First-principles data

Task: estimate the HSE06 result for interstitial Ir in alpha-Al2O3 (R-3c) (charge -2, spin 1/2, about C1 symmetry, nucleus: O with 3 Al at 1.81 to 1.92 Å and 1 Ir at 2.31 Å, part of the defect, 2.31 Å from the atom with the most spin) (remark: a lower, rearranged state exists).
Answer: net p-electron spin within the atom's projector augmented-wave sphere 0.128 electrons

Q: What does HSE06 give for a pair made of Zr substituting for Hf and Mg substituting for Hf in baddeleyite-type HfO<sub>2</sub> (charge -1, spin 1/2, about C1 symmetry, nucleus: O with 3 Hf at 2.03 to 2.16 Å, 2.82 Å from the atom with the most spin) (remark: this charge is never the stable one)?
A: The net p-electron spin within the atom's projector augmented-wave sphere is 0.032 electrons.